Computed values

tetragonal In2LiPS2 (space group I-4m2)
functional: HSE06
calculated Eg^dir: 2.16 eV

trigonal Tc2C (space group P-31m)
functional: r²SCAN
magnetization M: 0.00 μ_B/atom